Compound, Symmetry, Theory, Remark, "Relative change in magnetic moment per unit volumetric strain, (dM/M)/(dV/V)", K [GPa]
Ni3Rh3Zr2, "Pmmm, no. 47", DFT (r2SCAN), -, 1.43, 201
Y6CoS4, Cmcm, DFT (r2SCAN), -, 1.14, 81.5
Ga6Ni6Zr, "Immm, no. 71", DFT (r2SCAN), -, 3.84, 161
ErFe4Ge2, Pnnm, DFT (r2SCAN), 4f moments left out, 0.79, 123